Computed values

compound	case	theory	remark	reaction energy (each species adsorbed separately) [eV]
the reaction Mo(acac)* + H* → Mo* + Hacac* on Mo(110)	Hacac: acetylacetone (enol), acac: acetylacetonate	r2SCAN+rVV10//rev-vdW-DF2	this method puts whole depositions too far uphill	1.11